Within rMS-RPBEl, tetragonal Ta2W in I4/mmm is found to have a density of states within about 0.2 eV of the Fermi level of 0.917 states/eV per atom and a mean Fermi velocity of 5.430 10⁵ m/s.